Calculated properties

Crystal, Functional, Orientation-averaged linear CTE (1000 K) [ppm/K], Orientation-averaged linear CTE (1300 K) [ppm/K]
macedonite (lead(II) titanate), r2SCAN, 6.6, 6.6
CsCl-type IrAl, r2SCAN, 8.6, 8.7